Calculated properties

r2SCAN+rVV10 gives the reaction O-H* + Hf(OtBu)4 → O-Hf(OtBu)3* + tBuOH (first ligand exchange) on hydroxylated m-HfO₂(1̄11), OH_t = 2.3 nm⁻² and OH_br = 2.3 nm⁻² (t = terminal, br = bridging) (in-plane supercell area 1.31 nm²) a length of the new Hf-O bond in the product of 2.08 Å.
r2SCAN+rVV10 predicts that the reaction O-H* + Hf(MeCp)2Me2 → O-Hf(MeCp)2Me* + CH4 (Hf(MeCp)2Me2 = dimethylbis(methylcyclopentadienyl)hafnium) on methylated a-SiO₂ slab modeling SiOCH, bearing 2.8 Si-CH₃ groups and 1.4 OH groups per nm² (in-plane cell area 1.45 nm²) (remark: one patch of a glass that a learned potential made; the slab may have a lower form) has a length of the new Hf-O bond in the product of 1.99 Å.